First-principles data

cubic Al3InP4 (space group P-43m, cubic), interstitial Mg atom, atomically ordered alloy by HSE06 hybrid DFT (remark: the guest may have taken a host atom's site) → Mg–P nearest-neighbour bond length for charge 0 2.35 Å